Calculated properties

[HSE] monoclinic hafnia (space group #14), Fe_{i} center, charge 0, spin 1, about C1 symmetry, nucleus: Hf with 7 O at 2.09 to 2.25 Å and 1 Fe at 2.62 Å, 2.62 Å from the atom with the most spin (remark: hardly checked against measurements for such a metal; the orbital term is left out, and may be large; the isotropic part lacks core polarization): ¹⁷⁷Hf principal hyperfine coupling constant (smallest in magnitude) = -8.49 MHz, ¹⁷⁷Hf principal hyperfine coupling constant (middle by magnitude) = -10.9 MHz, ¹⁷⁷Hf HFC principal value Aii (greatest in magnitude) = -13.3 MHz